DFT results

Formula & Case & Method & Remark & ¹⁷O C_Q [MHz] \\
\hline
amorphous In-Ga-Zn-O (In:Ga:Zn = 3:1:1) & O atom (bonded to 4 In; 3.60 Å from the defect) at an O vacancy with one H 2.7 Å away (charge -1; as H on metal; the missing O was bonded to 4 In; the metals nearest to the vacant site are In at 1.9 Å, In at 2.3 Å, In at 2.6 Å, In at 2.7 Å and In at 2.8 Å) & HSE06 on r2SCAN geometries & such values missed their lab check; a learned potential made the glass; it may ionize in a larger cell; metals trap two of the electrons, and in HSE06 such forms are almost never as stable as charge +1 & -1.64 \\